DFT results

crystal & space group & theory & remark & energy of mixing from CaTi2O4 and MgTi2O4 in the Cmcm structure [meV/atom] \\
\hline
CaMgTi4O8 & Amm2 & DFT (LDA) & doubtful: it includes the strain energy of another functional's geometry & 9.872 \\